We ran r²SCAN on off-center Pt on the Ti site in TiSi2 (Cmcm) (remark: not checked against measurements) and found that its formation energy relative to that of Pt's most stable site (extreme Ti-rich limit, where a native defect costs no energy) is 3.84 eV, its formation energy relative to that of Pt's most stable site (extreme Si-rich limit, where a native defect costs no energy) is 0.19 eV and its formation energy relative to that of Pt's most stable site (chemical potentials midway between their two extremes) is 2.01 eV.
We ran r²SCAN on a platinum substitutional on cobalt in CoSi2 (Fm-3m) (remark: not checked against measurements) and found that its formation energy relative to that of Pt's most stable site (extreme Co-rich limit, where a native defect costs no energy) is 0.00 eV, its formation energy relative to that of Pt's most stable site (extreme Si-rich limit, where a native defect costs no energy) is 0.00 eV and its formation energy relative to that of Pt's most stable site (chemical potentials midway between their two extremes) is 0.00 eV.
When a platinum substitutional on nickel in NiSi (Pnma) is calculated with GGA-PBEsol (remark: not checked against measurements), the formation energy relative to that of Pt's most stable site (extreme Ni-rich limit, where a native defect costs no energy) is 0.00 eV, the formation energy relative to that of Pt's most stable site (extreme Si-rich limit, where a native defect costs no energy) is 0.00 eV and the formation energy relative to that of Pt's most stable site (chemical potentials midway between their two extremes) is 0.00 eV.
We ran r²SCAN on a platinum substitutional on silicon in CoSi (P2_13) (remark: not checked against measurements; it's magnetic in only some functionals) and found that its formation energy relative to that of Pt's most stable site (extreme Co-rich limit, where a native defect costs no energy) is 0.00 eV, its formation energy relative to that of Pt's most stable site (extreme Si-rich limit, where a native defect costs no energy) is 3.25 eV and its formation energy relative to that of Pt's most stable site (chemical potentials midway between their two extremes) is 1.57 eV.
We ran RPBE on a platinum substitutional on copper in CuAl2 (I4/mcm) (remark: not checked against measurements) and found that its formation energy relative to that of Pt's most stable site (extreme Cu-rich limit, where a native defect costs no energy) is 0.00 eV, its formation energy relative to that of Pt's most stable site (extreme Al-rich limit, where a native defect costs no energy) is 0.00 eV and its formation energy relative to that of Pt's most stable site (chemical potentials midway between their two extremes) is 0.00 eV.